Computed values

* Au3Sn2Bi2 (space group C2/m): HSE06 density of states N(E) averaged over approximately EF ± 0.4 eV 0.336 states/eV per atom